Relaxed structures from a DFT study of these cases:
- C on O's site with added H near the interface of amorphous SiO2 on amorphous InGaZnO4 (model 2)
- C on O's site near the interface of amorphous SiO2 on amorphous InGaZnO4 (model 2)

They can include metastable forms and reference structures, such as a clean host or a free molecule. Learned potentials proposed many of the starting structures, and made any amorphous part.

A periodic cell (CGa20In20O149Si35Zn20, charge +4), relaxed in r2SCAN:
245
Lattice="11 0 0 0 11 0 0 0 26.7144" pbc="T T T"
Zn 8.717 1.056 0.136
O 6.724 1.263 0.122
Zn 10.508 3.27 0.241
O 3.59 9.011 0.209
In 10.911 9.087 0.215
O 7.172 3.804 0.515
O 6.694 6.739 0.693
Zn 5.6 10.869 0.713
O 6.739 9.354 0.904
Ga 2.532 10.396 1.092
O 9.618 10.649 1.103
Zn 0.265 5.821 1.255
Zn 2.24 2.661 1.448
Zn 2.69 7.564 1.389
O 9.302 2.364 1.549
O 0.712 3.932 1.64
O 3.956 6.149 1.739
O 9.213 5.49 1.807
O 9.766 8.075 1.768
O 1.341 9.112 1.808
O 1.695 0.863 1.954
O 4.245 10.813 2.001
Zn 10.674 0.994 2.066
In 8.331 9.485 2.315
In 5.819 6.408 2.538
In 8.268 3.781 2.638
O 6.736 1.693 2.838
O 1.32 6.551 2.797
Ga 9.245 6.869 3.079
O 2.744 3.327 3.201
C 5.758 2.055 3.266
In 2.956 5.407 3.424
O 7.48 7.602 3.377
O 6.535 4.648 3.475
O 3.082 8.53 3.63
Ga 1.048 8.232 3.712
Ga 4.227 9.955 3.65
In 0.49 3.614 3.757
Zn 1.711 0.48 3.924
O 0.118 1.582 3.949
O 8.244 10.756 3.89
Zn 4.045 2.375 4.25
O 9.536 4.003 4.313
O 4.584 6.323 4.435
O 3.545 0.471 4.512
O 10.339 7.312 4.455
O 0.624 9.926 4.595
Zn 10.088 0.206 4.917
O 5.139 9.171 5.09
O 1.546 4.824 5.227
Zn 6.896 8.179 5.167
Ga 5.837 4.996 5.25
Ga 3.666 7.786 5.385
O 4.4 3.808 5.509
Ga 7.451 0.075 5.561
O 1.716 7.788 5.6
O 6.006 1.098 6.044
O 8.837 1.236 6
In 0.183 6.425 6.231
O 6.526 6.571 6.242
O 7.933 9.402 6.23
In 9.222 3.33 6.32
Ga 2.734 3.887 6.347
O 7.133 4.087 6.306
O 2.549 2.017 6.408
Ga 1.046 9.517 6.469
In 4.095 0.403 6.586
O 0.082 0.14 6.939
O 9.551 5.354 6.99
O 3.916 6.986 7.039
O 2.75 9.888 7.161
Ga 7.768 5.68 7.321
Zn 6.444 2.559 7.395
O 0.06 3.142 7.418
Ga 1.053 1.598 7.455
O 10.789 8.43 7.45
Ga 8.94 8.849 7.684
Zn 5.625 7.418 7.849
Zn 9.284 0.778 7.948
O 2.855 4.344 8.086
O 8.266 2.47 8.193
O 1.031 6.205 8.257
O 8.124 7.352 8.335
Ga 2.966 6.221 8.434
O 4.468 0.657 8.61
Zn 3.435 2.645 8.933
Zn 0.267 4.484 8.886
O 8.61 10.198 8.857
O 5.463 3.082 8.961
O 5.531 8.866 8.989
O 1.808 1.507 9.114
O 7.279 5.15 9.062
In 3.606 9.747 9.163
Ga 0.631 7.918 9.268
O 2.583 7.815 9.563
O 4.444 6.042 9.674
Ga 8.727 6.201 9.843
Ga 8.653 2.824 9.949
Ga 5.692 4.658 9.932
O 10.023 1.49 9.967
O 0.577 9.669 10.037
O 9.58 4.458 10.22
O 10.256 7.231 10.235
Zn 9.852 10.498 10.354
In 5.327 1.374 10.472
Ga 0.734 1.952 10.516
In 6.941 8.914 10.506
O 1.072 3.8 10.77
O 3.823 2.765 10.866
O 7.408 2.171 11.146
O 3.538 10.61 11.061
Ga 3.808 7.106 11.188
O 7.87 7.087 11.213
O 6.099 10.676 11.351
Ga 2.739 3.917 11.689
O 5.94 4.756 11.74
O 8.66 9.707 11.668
In 1.635 10.117 11.767
O 5.391 7.944 11.897
Zn 10.611 4.651 11.994
O 0.877 1.092 12.099
O 3.085 5.675 12.181
In 9.665 7.919 12.335
O 2.79 8.269 12.298
In 7.535 0.372 12.636
Zn 6.939 3.406 12.707
O 10.874 6.315 12.805
In 6.725 6.38 12.843
In 4.398 9.681 12.844
Zn 1.524 7.082 13.214
O 0.359 9.058 13.286
O 2.517 3.442 13.429
O 6.135 1.902 13.524
O 8.114 4.745 13.518
O 10.356 3.481 13.616
O 9.068 0.774 13.827
O 2.476 10.497 13.805
In 0.916 2.082 13.929
O 8.203 7.534 13.873
O 5.723 10.528 14.17
In 3.463 5.049 14.302
O 5.269 6.212 14.401
Si 1.168 9.852 14.498
Si 9.188 4.115 14.595
Si 5.615 1.033 14.811
O 0.197 0.068 14.991
Si 9.551 0.003 15.139
O 2.193 6.508 15.073
O 4.132 1.478 15.267
O 8.945 9.527 15.262
O 8.317 3.024 15.408
Si 8.188 8.117 15.389
O 4.045 8.241 15.604
O 9.846 5.057 15.748
Si 5.305 7.22 15.718
O 1.632 2.451 15.752
O 6.616 8.121 15.8
O 1.457 8.909 15.757
O 6.618 1.181 16.074
Si 2.545 7.764 16.071
Si 3.148 2.372 16.183
O 3.872 3.94 16.157
O 9.214 0.791 16.491
Si 8.021 1.874 16.503
O 8.933 7.303 16.541
O 5.071 6.191 16.941
Si 9.395 5.863 17.093
Si 4.641 4.714 17.433
O 2.564 7.506 17.642
O 3.151 1.898 17.709
O 5.91 3.855 17.845
O 8.178 5.115 17.851
O 8.036 2.458 17.995
O 10.543 6.13 18.193
O 0.732 0.727 18.461
Si 7.403 3.849 18.482
O 3.607 4.805 18.639
Si 2.002 1.721 18.83
Si 2.566 7.897 19.218
O 1.374 3.143 19.27
O 9.849 9.724 19.328
O 2.968 9.434 19.491
Si 10.836 0.005 19.62
Si 10.847 6.519 19.742
O 1.114 7.511 19.784
O 2.868 1.051 20.032
O 3.629 7.009 20.029
O 7.386 3.851 20.087
Si 3.769 5.417 20.141
O 9.883 1.08 20.405
O 0.116 5.121 20.535
O 9.686 7.373 20.503
Si 2.536 10.566 20.573
Si 1.244 3.964 20.654
O 5.231 5.181 20.704
Si 9.284 8.932 20.668
O 0.938 10.481 20.705
O 2.644 4.693 21.038
O 7.694 8.963 21.062
Si 6.519 4.462 21.299
Si 9.354 0.536 21.841
O 0.95 2.858 21.806
O 9.796 9.928 21.919
O 7.737 0.462 22.004
O 7.407 5.579 22.039
O 3.186 10.406 22.027
O 5.991 3.288 22.282
Si 7.237 9.926 22.306
O 5.649 9.77 22.427
O 9.989 1.485 22.989
Si 4.404 10.574 23.036
Si 0.422 2.214 23.16
O 4.888 1.086 23.325
O 9.602 4.914 23.31
Si 8.272 5.868 23.347
O 8.949 7.35 23.423
Si 5.335 2.607 23.556
O 7.824 9.628 23.824
O 1.369 1.138 23.958
O 3.96 3.331 24.122
O 0.426 3.408 24.274
O 0.926 5.981 24.269
Si 10.763 4.862 24.391
Si 8.896 8.593 24.447
O 3.925 9.944 24.465
O 7.402 5.563 24.657
O 6.415 2.758 24.778
O 3.141 7.361 24.884
O 10.283 9.158 25.009
Si 2.038 6.302 25.395
Si 4.005 8.636 25.389
O 5.577 8.234 25.466
Si 1.183 1.103 25.563
Si 3.412 3.444 25.618
O 2.726 4.883 25.881
O 8.203 8 25.86
O 10.172 4.922 25.958
O 10.719 1.55 26.128
O 2.312 2.282 26.149
O 1.556 10.675 26.219
Si 6.242 2.786 26.377
In 8.179 5.53 26.501
Si 6.742 8.11 26.544
O 4.639 3.088 26.682
O 1.268 6.955 26.696

A periodic cell (CGa20In20O149Si35Zn20), relaxed in r2SCAN:
245
Lattice="11 0 0 0 11 0 0 0 26.7144" pbc="T T T"
In 8.41 5.794 0.054
In 10.995 9.017 0.071
Zn 9.039 1.139 0.228
O 6.948 1.433 0.223
O 3.546 9.046 0.157
O 7.302 3.938 0.437
Zn 10.72 3.511 0.562
O 6.691 6.874 0.725
Zn 5.83 0.073 0.878
O 6.807 9.45 0.876
O 9.734 10.522 0.989
Ga 2.534 10.522 1.113
Zn 2.668 7.551 1.245
O 9.726 7.779 1.279
O 9.585 2.391 1.737
Zn 2.248 2.579 1.698
O 3.953 6.21 1.707
O 4.218 0.054 1.798
O 1.437 9.171 1.805
O 0.956 4.132 1.984
O 1.601 0.846 2.146
O 9.038 5.32 2.084
In 8.49 9.212 2.267
Zn 10.699 6.53 2.353
Zn 10.558 0.717 2.453
In 7.932 3.449 2.495
In 5.718 6.667 2.6
O 1.479 6.847 2.938
O 3.281 3.271 3.115
In 2.821 5.268 3.233
O 7.466 7.652 3.449
C 6.564 2.121 3.492
Ga 4.558 10.278 3.483
Ga 1.621 8.601 3.641
O 8.974 10.781 3.559
O 6.743 5.115 3.689
O 3.526 8.764 3.698
O 6.37 10.184 3.726
In 0.068 3.623 3.795
Ga 8.48 5.971 3.85
Zn 4.743 2.46 4.003
O 0.155 1.651 4.247
Zn 1.916 0.862 4.265
O 9.155 4.074 4.412
O 4.416 6.276 4.427
O 10.057 6.738 4.413
O 3.832 0.617 4.517
Ga 7.413 0.635 4.452
O 0.913 10.024 4.623
O 1.496 4.675 5.113
Zn 6.873 8.668 5.114
Zn 10.121 0.09 5.164
Ga 5.712 5.158 5.348
Ga 3.705 7.735 5.463
O 1.779 7.787 5.542
O 4.517 3.678 5.582
O 8.662 1.309 5.706
O 5.03 9.023 5.952
Ga 2.725 3.634 6.146
In 0.226 6.34 6.124
O 6.631 6.733 6.149
O 8.289 9.554 6.1
O 6.181 0.948 6.324
O 2.347 1.815 6.3
In 9.033 3.246 6.415
O 7.02 4.213 6.416
In 4.295 0.089 6.531
Ga 1.091 9.478 6.469
O 3.96 6.694 7.04
O 10.993 10.965 6.951
O 9.535 5.31 7.127
Zn 7.856 0.385 7.331
Zn 6.165 2.678 7.311
Ga 7.718 5.785 7.337
O 2.696 9.868 7.264
Ga 0.88 1.487 7.432
O 10.882 3.025 7.429
O 10.857 8.317 7.441
Zn 5.556 7.763 7.497
Ga 9.035 8.829 7.576
O 2.799 4.124 7.909
O 8.052 2.289 8.15
O 1.053 6.102 8.19
Ga 2.96 5.963 8.371
O 8.191 7.397 8.367
O 4.385 0.628 8.61
Zn 10.989 4.512 8.676
O 8.374 10.117 8.794
Zn 3.325 2.506 8.87
O 5.391 3.063 9.026
O 1.651 1.434 9.105
O 7.179 5.239 9.084
O 5.409 8.753 9.059
Ga 0.649 7.816 9.228
In 3.523 9.716 9.185
O 2.562 7.747 9.556
Ga 8.595 2.71 9.831
O 4.157 5.759 9.819
Ga 8.703 6.179 9.825
Ga 5.639 4.647 9.934
O 0.502 9.578 10.031
Zn 9.834 10.574 10.022
O 9.946 1.508 10.197
O 9.487 4.394 10.162
O 10.317 7.076 10.246
In 7.029 8.953 10.302
In 5.252 1.337 10.445
Ga 0.681 1.995 10.535
O 1.03 3.814 10.848
O 3.667 2.635 10.856
O 7.343 2.165 11.112
Ga 3.687 7.083 11.136
O 3.489 10.592 11.075
O 7.869 7.128 11.187
O 6.095 10.627 11.321
O 8.73 9.743 11.527
Ga 2.728 3.915 11.668
In 1.561 10.115 11.745
O 5.888 4.743 11.766
Zn 10.571 4.681 11.92
O 5.291 7.865 11.873
O 0.907 1.1 12.113
O 2.972 5.686 12.244
In 9.652 7.951 12.254
O 2.695 8.266 12.284
In 7.645 0.411 12.432
Zn 6.911 3.392 12.683
In 6.679 6.418 12.777
In 4.392 9.642 12.768
O 10.765 6.304 12.864
Zn 1.458 7.038 13.169
O 0.294 9.069 13.302
O 2.596 3.413 13.44
O 6.184 1.828 13.489
O 8.075 4.741 13.533
O 10.338 3.468 13.613
O 8.155 7.588 13.837
O 2.441 10.486 13.808
O 8.993 0.732 13.854
In 0.949 2.104 13.9
O 5.598 10.465 14.206
In 3.47 5.076 14.264
O 5.28 6.219 14.421
Si 1.134 9.853 14.488
Si 9.17 4.103 14.576
Si 5.614 0.983 14.761
O 0.171 0.069 15.01
O 2.166 6.495 15.076
O 4.16 1.535 15.236
Si 9.528 10.99 15.151
O 8.961 9.504 15.344
O 8.292 3.034 15.431
Si 8.162 8.115 15.365
O 4.02 8.233 15.621
O 1.639 2.466 15.747
Si 5.296 7.237 15.717
O 9.849 5.02 15.753
O 6.597 8.15 15.815
O 1.427 8.906 15.758
Si 2.514 7.757 16.05
O 6.602 1.147 16.053
Si 3.167 2.409 16.142
O 3.877 3.984 16.159
O 9.196 0.798 16.501
Si 7.986 1.862 16.494
O 8.867 7.243 16.51
O 5.091 6.222 16.966
Si 9.393 5.838 17.079
Si 4.648 4.743 17.431
O 2.537 7.49 17.628
O 3.18 1.941 17.677
O 5.914 3.885 17.86
O 8.227 5.075 17.903
O 7.978 2.427 18.006
O 10.554 6.163 18.16
O 0.752 0.777 18.41
Si 7.397 3.836 18.515
O 3.631 4.827 18.655
Si 2.026 1.762 18.789
Si 2.567 7.907 19.191
O 1.407 3.18 19.254
O 9.863 9.771 19.26
O 2.978 9.448 19.433
Si 10.854 0.047 19.562
Si 10.849 6.54 19.716
O 1.123 7.524 19.782
O 2.891 1.068 19.977
O 3.643 7.041 20.012
O 7.364 3.866 20.124
Si 3.793 5.45 20.151
O 9.926 1.13 20.356
O 9.681 7.419 20.437
O 0.121 5.137 20.502
Si 2.554 10.585 20.518
Si 9.289 8.984 20.608
O 0.957 10.496 20.628
Si 1.259 3.984 20.653
O 5.253 5.237 20.731
O 2.65 4.736 21.034
O 7.698 9.05 20.973
Si 6.498 4.454 21.364
Si 9.402 0.586 21.801
O 0.989 2.852 21.774
O 9.824 9.972 21.841
O 7.779 0.538 21.909
O 3.189 10.421 21.966
O 7.362 5.491 22.216
Si 7.246 10.011 22.232
O 5.888 3.261 22.262
O 5.656 9.873 22.328
O 10.054 1.509 22.95
Si 4.391 10.599 23.008
Si 0.476 2.262 23.178
O 4.827 1.115 23.321
O 8.838 7.407 23.349
O 9.636 4.989 23.369
Si 8.276 5.882 23.488
Si 5.3 2.621 23.602
O 7.845 9.726 23.722
O 1.415 1.221 24.015
O 3.964 3.374 24.189
O 0.494 3.49 24.214
O 0.949 6.021 24.265
Si 8.88 8.657 24.38
O 3.9 9.935 24.388
Si 10.79 4.904 24.473
O 6.449 2.732 24.751
O 3.214 7.366 24.794
O 10.311 9.168 24.847
O 7.561 5.629 24.883
Si 2.058 6.387 25.385
O 5.586 8.315 25.431
Si 4.004 8.665 25.374
Si 1.225 1.261 25.641
Si 3.472 3.539 25.719
O 8.164 8.14 25.777
O 2.76 4.974 25.908
O 10.239 4.923 26.019
O 10.794 1.817 26.152
O 2.385 2.376 26.253
O 1.559 10.806 26.252
Si 6.37 2.887 26.367
Si 6.737 8.215 26.529
O 1.311 7.156 26.593
O 4.772 3.206 26.677

A periodic cell (CGa20In20O149Si35Zn20, charge +3, net moment 1 μB), relaxed in r2SCAN:
245
Lattice="11 0 0 0 11 0 0 0 26.7144" pbc="T T T"
Zn 9.16 1.252 0.061
O 7.072 1.402 0.089
In 0.053 9.126 0.069
O 3.586 9.086 0.173
O 7.475 3.827 0.358
Zn 10.946 3.669 0.487
Zn 5.938 0.077 0.778
O 6.726 6.819 0.756
O 6.881 9.425 0.939
O 9.844 10.746 1.039
Ga 2.688 10.569 1.083
Zn 2.619 7.642 1.211
O 9.743 8.043 1.399
Zn 2.517 2.639 1.58
O 3.789 6.235 1.683
O 4.387 0.046 1.8
O 9.899 2.582 1.78
O 1.463 9.333 1.81
O 1.263 4.118 2.026
O 9.134 5.333 2.047
Zn 10.912 0.869 2.226
O 1.899 0.965 2.17
In 8.563 9.492 2.244
In 7.979 3.129 2.407
Zn 10.634 6.704 2.356
In 5.597 6.436 2.488
O 3.871 3.554 2.717
O 5.952 4.271 2.864
O 1.412 6.99 2.902
C 5.081 3.365 3.123
In 2.665 5.376 3.247
Ga 4.615 10.227 3.463
In 10.925 3.661 3.586
Ga 1.6 8.708 3.626
O 7.2 7.008 3.668
O 3.504 8.764 3.706
O 8.854 10.811 3.741
Ga 8.61 5.857 3.83
O 6.375 9.968 3.876
O 0.234 1.716 4.092
Zn 1.986 0.897 4.315
O 8.959 4.028 4.32
O 4.359 6.205 4.426
O 10.09 6.743 4.393
O 3.872 0.534 4.551
Zn 5.13 2.137 4.658
O 0.913 10.098 4.669
Zn 10.238 0.327 5.018
O 1.408 4.636 4.991
Ga 7.493 0.011 5.099
Zn 6.689 8.302 5.109
Ga 3.615 7.711 5.42
O 1.733 7.803 5.561
O 4.226 3.659 5.68
O 8.696 1.292 5.877
Ga 5.177 5.247 5.914
O 6.05 1.072 6.018
O 4.878 8.934 6.071
O 7.987 9.42 6.078
O 2.228 1.761 6.246
Ga 2.454 3.604 6.211
In 0.139 6.377 6.163
O 6.41 6.712 6.344
In 8.987 3.327 6.402
O 6.78 4.209 6.407
Ga 0.979 9.487 6.494
In 4.249 10.959 6.579
O 9.373 5.344 6.914
O 10.84 0.029 6.968
O 3.918 6.43 6.963
O 2.539 9.925 7.339
Zn 6.288 2.538 7.414
O 10.887 3.056 7.396
Ga 7.613 5.747 7.369
O 10.732 8.331 7.386
Ga 0.857 1.476 7.478
Zn 5.41 7.76 7.646
Ga 8.879 8.81 7.572
Zn 8.922 0.664 7.764
O 2.562 4.084 8.002
O 8.122 2.407 8.205
O 0.953 6.102 8.163
Ga 2.873 5.953 8.426
O 8.114 7.359 8.381
O 4.412 0.59 8.574
Zn 0.268 4.354 8.841
O 8.496 10.118 8.81
Zn 3.354 2.495 8.877
O 5.371 3.02 9.02
O 1.683 1.398 9.102
O 7.207 5.144 9.115
Ga 0.599 7.824 9.226
O 5.28 8.741 9.178
In 3.39 9.748 9.251
O 2.523 7.676 9.475
O 4.193 5.759 9.773
Ga 8.707 6.153 9.842
Ga 8.615 2.755 9.946
O 9.966 1.449 10.015
Ga 5.644 4.595 9.965
O 0.568 9.593 10.011
O 9.533 4.395 10.198
O 10.263 7.138 10.24
Zn 9.825 10.456 10.222
In 5.229 1.297 10.493
Ga 0.683 1.917 10.538
In 6.9 8.844 10.468
O 3.662 2.621 10.848
O 1.031 3.768 10.774
O 7.354 2.121 11.142
Ga 3.734 7.041 11.148
O 3.468 10.627 11.115
O 7.848 7.045 11.217
O 6.059 10.602 11.352
O 8.655 9.673 11.598
Ga 2.719 3.889 11.677
O 5.868 4.692 11.781
In 1.548 10.089 11.799
O 5.322 7.85 11.907
Zn 10.571 4.628 11.965
O 0.834 1.063 12.126
O 2.999 5.652 12.23
O 2.715 8.241 12.225
In 9.629 7.889 12.316
In 7.543 0.34 12.565
Zn 6.918 3.357 12.716
In 6.685 6.34 12.837
O 10.814 6.276 12.823
In 4.357 9.615 12.838
Zn 1.49 7.021 13.184
O 0.306 9.021 13.31
O 2.526 3.393 13.426
O 6.123 1.833 13.504
O 8.095 4.716 13.502
O 10.341 3.455 13.615
O 9.027 0.759 13.814
O 2.438 10.432 13.822
In 0.91 2.069 13.94
O 8.156 7.529 13.859
O 5.657 10.471 14.187
In 3.44 5.018 14.305
O 5.254 6.171 14.418
Si 1.122 9.813 14.518
Si 9.174 4.101 14.585
Si 5.595 0.983 14.799
O 0.161 0.043 14.997
O 2.162 6.482 15.068
Si 9.512 10.999 15.131
O 4.123 1.473 15.26
O 8.891 9.531 15.258
O 8.289 3.028 15.412
Si 8.156 8.111 15.373
O 4.017 8.212 15.577
O 9.844 5.05 15.728
Si 5.283 7.199 15.715
O 1.629 2.44 15.764
O 6.591 8.101 15.81
O 1.414 8.875 15.781
O 6.599 1.162 16.064
Si 2.52 7.737 16.061
Si 3.149 2.362 16.185
O 3.862 3.936 16.174
O 9.191 0.798 16.482
Si 7.991 1.873 16.503
O 8.936 7.305 16.508
O 5.06 6.191 16.954
Si 9.393 5.867 17.067
Si 4.633 4.714 17.447
O 2.575 7.485 17.633
O 3.169 1.893 17.712
O 8.163 5.121 17.801
O 5.902 3.856 17.866
O 8.012 2.463 17.997
O 10.526 6.135 18.183
O 0.734 0.773 18.459
Si 7.404 3.872 18.479
O 3.622 4.824 18.668
Si 2.016 1.748 18.835
Si 2.563 7.917 19.198
O 1.418 3.188 19.256
O 9.841 9.776 19.315
O 2.976 9.456 19.447
Si 10.844 0.041 19.614
Si 10.845 6.547 19.727
O 1.1 7.555 19.746
O 2.87 1.065 20.037
O 3.615 7.044 20.036
O 7.434 3.956 20.082
Si 3.8 5.458 20.16
O 9.93 1.122 20.431
O 0.155 5.159 20.523
O 9.682 7.411 20.477
Si 1.283 3.999 20.648
Si 2.542 10.569 20.553
O 5.282 5.282 20.701
Si 9.291 8.975 20.659
O 0.946 10.472 20.671
O 7.702 9.039 21.035
O 2.684 4.718 21.056
Si 6.547 4.519 21.309
O 0.985 2.865 21.765
Si 9.423 0.571 21.874
O 9.823 9.95 21.915
O 7.802 0.533 22.019
O 3.167 10.383 22.011
O 5.962 3.288 22.176
O 7.396 5.555 22.186
O 5.657 9.899 22.346
Si 7.249 10.005 22.281
O 10.099 1.492 23.025
Si 4.394 10.637 22.999
O 4.787 1.178 23.25
Si 0.51 2.285 23.17
O 9.664 4.982 23.355
O 8.937 7.4 23.42
Si 5.347 2.653 23.494
Si 8.311 5.891 23.462
O 7.792 9.67 23.794
O 1.497 1.271 24.003
O 4.062 3.479 24.115
O 0.55 3.522 24.213
O 1.005 6.072 24.217
Si 10.851 4.949 24.416
Si 8.891 8.664 24.422
O 3.989 10.025 24.446
O 6.518 2.704 24.638
O 7.557 5.595 24.84
O 3.258 7.446 24.795
O 10.267 9.309 24.916
Si 2.095 6.458 25.345
Si 4.069 8.723 25.38
O 5.638 8.34 25.512
Si 1.347 1.338 25.612
Si 3.586 3.639 25.636
O 8.229 8.068 25.837
O 2.82 5.044 25.87
O 10.324 5.009 25.989
O 10.934 1.914 26.185
O 2.522 2.451 26.214
Si 6.473 2.868 26.235
O 1.641 10.9 26.282
O 1.305 7.232 26.545
O 4.899 3.273 26.593
Si 6.802 8.179 26.584
In 8.414 5.716 26.698

A periodic cell (CGa20In20O149Si35Zn20, charge +1, net moment 1 μB), relaxed in r2SCAN:
245
Lattice="11 0 0 0 11 0 0 0 26.7144" pbc="T T T"
In 8.417 5.739 0.04
In 0 9.025 0.073
Zn 9.059 1.146 0.218
O 6.974 1.418 0.243
O 3.565 9.037 0.168
O 7.289 3.909 0.514
Zn 10.805 3.502 0.562
O 6.711 6.832 0.711
Zn 5.868 0.044 0.893
O 6.829 9.411 0.9
O 9.751 10.547 1.028
Ga 2.568 10.499 1.106
Zn 2.664 7.542 1.234
O 9.736 7.822 1.316
O 9.629 2.398 1.748
Zn 2.394 2.53 1.703
O 3.938 6.184 1.665
O 4.25 0.043 1.812
O 1.446 9.167 1.807
O 1.072 4.069 1.993
O 9.088 5.311 2.076
O 1.674 0.831 2.167
In 8.504 9.231 2.292
Zn 10.632 0.718 2.417
Zn 10.702 6.575 2.364
In 7.996 3.41 2.53
In 5.711 6.582 2.542
O 1.487 6.832 2.94
O 3.496 3.271 3.047
In 2.82 5.223 3.177
O 7.431 7.6 3.424
Ga 4.564 10.245 3.479
C 6.597 2.026 3.589
O 6.747 5.018 3.632
Ga 1.633 8.595 3.631
O 9.001 10.751 3.638
O 3.544 8.727 3.679
O 6.383 10.219 3.711
In 0.084 3.647 3.77
Ga 8.482 5.951 3.816
Zn 4.73 2.349 4.147
O 0.197 1.675 4.192
Zn 1.954 0.859 4.288
O 9.165 4.057 4.396
O 4.421 6.219 4.396
O 10.034 6.744 4.411
O 3.873 0.57 4.567
O 0.968 10.041 4.618
Ga 7.507 0.263 4.823
Zn 10.232 0.209 5.135
O 1.522 4.673 5.078
Zn 6.797 8.497 5.086
Ga 5.708 5.115 5.316
Ga 3.691 7.679 5.434
O 1.772 7.782 5.532
O 4.535 3.631 5.666
O 8.721 1.323 5.797
O 5.013 8.975 5.924
O 8.101 9.605 6.026
In 0.199 6.362 6.128
O 6.591 6.703 6.112
Ga 2.706 3.652 6.168
O 6.237 0.903 6.344
O 2.315 1.837 6.259
In 9.056 3.294 6.436
O 7.035 4.212 6.375
Ga 1.096 9.486 6.46
In 4.354 0 6.572
O 0.009 10.984 6.937
O 3.948 6.662 7.018
O 9.519 5.338 7.095
Zn 6.123 2.726 7.28
Ga 7.711 5.804 7.303
O 2.696 9.86 7.276
Ga 0.885 1.508 7.437
O 10.797 8.353 7.377
Zn 7.91 0.557 7.526
O 10.895 3.055 7.457
Zn 5.521 7.734 7.514
Ga 8.971 8.9 7.494
O 2.736 4.149 7.93
O 8.024 2.409 8.183
O 1.025 6.144 8.178
O 8.152 7.448 8.285
Ga 2.933 6.001 8.377
O 4.39 0.646 8.601
Zn 0.087 4.496 8.76
O 8.385 10.151 8.764
Zn 3.322 2.531 8.869
O 5.366 3.094 9.004
O 7.16 5.286 9.045
O 5.391 8.804 9.022
O 1.664 1.436 9.101
Ga 0.617 7.858 9.202
In 3.489 9.743 9.212
O 2.538 7.761 9.541
O 4.156 5.798 9.8
Ga 8.682 6.224 9.783
Ga 8.594 2.764 9.874
Ga 5.632 4.678 9.914
O 0.503 9.614 10.005
Zn 9.817 10.585 10.043
O 9.941 1.531 10.149
O 9.469 4.442 10.169
O 10.274 7.136 10.206
In 6.97 8.96 10.326
In 5.241 1.374 10.452
Ga 0.676 1.998 10.521
O 3.652 2.665 10.848
O 1.008 3.84 10.784
O 7.331 2.181 11.117
Ga 3.674 7.1 11.136
O 3.465 10.624 11.086
O 7.841 7.145 11.159
O 6.068 10.655 11.306
O 8.693 9.759 11.511
Ga 2.7 3.941 11.653
O 5.891 4.762 11.739
In 1.536 10.132 11.749
Zn 10.54 4.689 11.923
O 5.283 7.902 11.85
O 0.882 1.12 12.104
O 2.964 5.702 12.232
In 9.627 7.969 12.241
O 2.682 8.283 12.274
In 7.595 0.414 12.46
Zn 6.897 3.416 12.687
O 10.761 6.331 12.82
In 6.664 6.432 12.768
In 4.357 9.66 12.787
Zn 1.445 7.06 13.176
O 0.278 9.085 13.291
O 2.538 3.438 13.416
O 6.151 1.86 13.483
O 8.061 4.765 13.524
O 10.316 3.488 13.595
O 8.989 0.749 13.832
O 8.14 7.602 13.816
O 2.423 10.497 13.805
In 0.914 2.115 13.903
O 5.61 10.494 14.18
In 3.436 5.077 14.27
O 5.25 6.227 14.395
Si 1.114 9.864 14.488
Si 9.152 4.122 14.571
Si 5.594 1.01 14.759
O 0.152 0.083 15.001
Si 9.507 0.004 15.137
O 2.144 6.511 15.071
O 4.129 1.537 15.221
Si 8.146 8.124 15.349
O 8.934 9.52 15.315
O 8.277 3.045 15.413
O 4.002 8.245 15.596
O 1.62 2.483 15.74
O 9.838 5.034 15.743
Si 5.274 7.241 15.698
O 6.58 8.148 15.791
O 1.407 8.915 15.753
O 6.58 1.175 16.047
Si 2.499 7.771 16.05
Si 3.145 2.41 16.142
O 3.858 3.984 16.154
O 9.173 0.809 16.486
Si 7.971 1.882 16.488
O 8.864 7.26 16.489
O 5.06 6.227 16.943
Si 9.386 5.857 17.072
Si 4.636 4.747 17.424
O 2.537 7.512 17.627
O 3.164 1.931 17.67
O 5.913 3.899 17.838
O 8.215 5.098 17.892
O 7.977 2.449 17.996
O 10.547 6.178 18.151
O 0.745 0.768 18.42
Si 7.391 3.855 18.506
O 3.633 4.82 18.659
Si 2.019 1.754 18.793
Si 2.57 7.907 19.198
O 1.401 3.174 19.253
O 9.867 9.762 19.273
O 2.98 9.445 19.458
Si 10.853 0.041 19.578
Si 10.847 6.535 19.713
O 1.128 7.51 19.785
O 2.893 1.067 19.978
O 3.652 7.035 20.004
O 7.356 3.881 20.113
Si 3.788 5.443 20.158
O 9.92 1.119 20.375
O 9.682 7.41 20.444
O 0.106 5.126 20.492
Si 2.556 10.59 20.534
Si 1.249 3.98 20.649
Si 9.291 8.974 20.617
O 0.959 10.5 20.647
O 5.236 5.218 20.763
O 2.634 4.74 21.033
O 7.7 9.037 20.981
Si 6.502 4.45 21.369
Si 9.404 0.57 21.82
O 0.985 2.848 21.776
O 7.782 0.522 21.942
O 9.825 9.955 21.858
O 3.192 10.451 21.986
O 7.373 5.49 22.215
Si 7.246 9.993 22.242
O 5.931 3.245 22.28
O 5.654 9.862 22.333
O 10.064 1.491 22.97
Si 4.402 10.599 23.021
Si 0.487 2.247 23.179
O 4.861 1.104 23.364
O 9.645 4.951 23.379
O 8.874 7.375 23.373
Si 8.291 5.856 23.489
Si 5.335 2.614 23.619
O 7.834 9.684 23.734
O 1.428 1.204 24.019
O 3.997 3.375 24.195
O 0.517 3.469 24.228
O 0.955 6.008 24.268
Si 8.891 8.637 24.386
O 3.91 9.922 24.399
Si 10.806 4.88 24.473
O 6.475 2.733 24.782
O 3.227 7.351 24.814
O 7.568 5.587 24.882
O 10.307 9.188 24.862
Si 2.062 6.375 25.389
O 5.603 8.303 25.449
Si 4.021 8.653 25.379
Si 1.246 1.247 25.641
Si 3.487 3.53 25.717
O 8.19 8.105 25.789
O 2.757 4.956 25.913
O 10.261 4.897 26.029
O 10.821 1.807 26.175
O 2.412 2.353 26.255
O 1.566 10.793 26.266
Si 6.375 2.867 26.394
Si 6.763 8.187 26.534
O 1.305 7.147 26.593
O 4.778 3.19 26.692
